DFT results

| Compound | Space group | System | Functional | Remark | Principal ²⁹Si hyperfine value (smallest in size) [MHz] | Principal ²⁹Si hyperfine value (middle in size) [MHz] | Principal ²⁹Si hyperfine value (largest in size) [MHz] |
|---|---|---|---|---|---|---|---|
| 4H-carborundum | P63mc | germanium-aluminum pair (GeSi–AlSi), 4H polytype, charge 0, spin 1/2, on the hexagonal site of Si and the hexagonal site of Si, about C1 symmetry, nucleus: Si with 4 C at 1.88 to 1.89 Å, 7.88 Å from the atom with the most spin | HSE06 | probably depends on the cell's size; rough, as it's sensitive to the k-mesh; the isotropic part lacks core polarization | 10.7 | 17.8 | 18.4 |
| elemental silicon (Si) | - | cobalt-gallium pair (Co_i–Ga_Si), charge 0, spin 1, about C3v symmetry, nucleus: Si with 4 Si at 2.36 to 2.39 Å and 1 Co at 2.75 Å, 2.75 Å from the atom with the most spin, mean of 3 alike | HSE06 | the isotropic part lacks core polarization | -7.97 | -9.13 | -10.4 |
| sinoite (disilicon dinitride oxide) | - | vanadium-for-silicon substitution, charge -1, spin 1, about C1 symmetry, nucleus: Si with 1 O at 1.63 Å and 3 N at 1.67 to 1.74 Å, 3.02 Å from the atom with the most spin | HSE06 | the isotropic part lacks core polarization | -10.6 | -10.7 | -13.4 |
| beta-trisilicon tetranitride | P63/m | iridium-for-silicon substitution (IrSi), charge -2, spin 1/2, about C1 symmetry, nucleus: Si with 4 N at 1.63 to 1.75 Å, 3.16 Å from the atom with the most spin | HSE06 | the ground state is unsure; the isotropic part lacks core polarization | -6.06 | -6.70 | -9.52 |